First-principles data

Hf3P2S3 (P-62m); PET-OMat-S (machine-learned potential); elastic constant C$_{11}$ 231.6 GPa; elastic constant C$_{12}$ 111.4 GPa; elastic constant C$_{13}$ 31.00 GPa; elastic constant C$_{33}$ 152.2 GPa; elastic constant C$_{44}$ -32.83 GPa
Be2Br3Cl (Cm); r2SCAN+D3(BJ); density ρ 3.193 g cm⁻³; ⟨d$_{NN}$⟩ 2.107 angstrom; lattice parameter a 11.64 angstrom; b 5.441 angstrom; lattice parameter c 5.439 angstrom; lattice angle β of the conventional cell 117.7 °
ordered In$_{0.75}$Ga$_{0.25}$Se (Cm), 2D sheet, 2 layers; MACE-MPA-0+D3(BJ) (machine-learned potential); cleaving energy 0.27 J/m^2
InS (P63/mmc), sheet, 1 layer; PET-MAD-S 1.6+D3(BJ) (machine-learned potential); enthalpy of formation -0.70 eV atom⁻¹
ordered In$_{0.5}$Ga$_{0.5}$Sb, (11$\bar{2}$0)-oriented film, about 9 Å thick, with As for the outermost Sb; DFT-LDA; theoretical band gap E$_{g}$ 1.05 eV
Li$_{3}$Sb (P6$_{3}$/mmc), (11$\bar{2}$0) surface, 11.4 Å film; HSE06@PBE; ionisation energy 4.52 eV; vs measured: Li3Sb (α, Na3As type, P63/mmc): ionisation energy = 3.9 eV (photoemissive threshold)
zinc-blende GaP, (110) surface, 5.8 Å film; HSE06@PBE; ionisation energy 5.81 eV; vs measured: ionisation energy = 5.98 eV (single crystal, (110) face, 1x1 surface)
zuktamrurite (FeP$_{2}$), (010) surface, 16.8 Å film; DFT (PBEsol) (remark: doubtful); electron affinity 5.23 eV
ZrAlN$_{2}$ (P$\bar{3}$m1), (10$\bar{1}$0) surface, 10.4 Å film; BLYP; work function φ 3.04 eV
CuGaSSe (Cc); SevenNet-0 (machine-learned potential); average volume per atom 20.8 Å^3/atom
ordered Ge$_{0.2}$Si$_{0.8}$ (Cm), point defect $\mathrm{Sn_{Ge}}$ (site 2 of 2), 1 in 6; PET-OMat-S (machine-learned potential); substitutional energy 0.55 eV
Cd$_{2}$ZnSeTe$_{2}$ (Imm2), (010) surface, 6.6 Å film; DFT (r2SCAN); ionisation energy 5.40 eV
CdTeMoO$_{6}$ (P$\bar{4}$2$_{1}$m), point defect $\mathrm{Zn_{Cd}}$, 1 in 4; PBE+D3(BJ); lattice parameter a 5.266 angstrom; lattice parameter c 9.030 angstrom; mean distance between the dopant and its 4 nearest neighbours 2.031 angstrom; ΔV$_{atom}$/V$_{atom}$ -1.704 %
TiOCl (Pmmn); r2SCAN+rVV10 (remark: doubtful: it includes the strain energy of another functional's geometry); enthalpy of formation -2.65 eV atom⁻¹; vs measured: formation enthalpy = -761.5 kJ/mol (FeOCl type, 298 K)
PdSe$_{2}$ (Pa$\bar{3}$); DFT (r2SCAN); density of electronic states g(E) within roughly 0.4 eV on either side of the Fermi level 0.541 states/eV per atom
bcc In, (110) surface, 7.9 Å film; DFT (PBE); density of electronic states g(E) within roughly 0.2 eV on either side of the Fermi level 0.511 states/eV per atom
CuAl$_{5}$ (P2/m), (001) surface, 13.3 Å film; PW91; work function φ 3.96 eV
ordered PtS$_{0.5}$Te$_{0.5}$ (P2$_{1}$/m); DFT (PBEsol); average volume per atom 20.3 Å^3/atom
K$_{2}$LiAs (Cmcm); DFT (PBE); average volume per atom 30.9 Å^3/atom
Cu$_{3}$AgO$_{2}$ (R$\bar{3}$m); DFT (r2SCAN); average volume per atom 14.1 Å^3/atom
Pb$_{2}$SnSe$_{3}$ (P$\bar{3}$m1); DFT (PBE); theoretical HOMO-LUMO energy gap ΔE$_{HL}$ 0.088 eV
Ni$_{3}$Bi$_{4}$ (C2/m), (001) surface, 5.4 Å film; DFT (PBEsol); ⟨d$_{NN}$⟩ 2.618 angstrom; z$_{max}$ − z$_{min}$ of the slab's atomic positions 3.517 angstrom; smallest interatomic separation 2.527 angstrom
InAl$_{2}$P$_{3}$ (P3m1); AM05; theoretical largest E$_{g}$ near the Fermi energy 1.239 eV; theoretical HOMO-LUMO energy gap ΔE$_{HL}$ 1.239 eV
K$_{5}$Ba$_{2}$Sb$_{3}$ (I4/mmm), (100) surface, 11.6 Å film; HSEsol; theoretical band gap E$_{g}$ 0.65 eV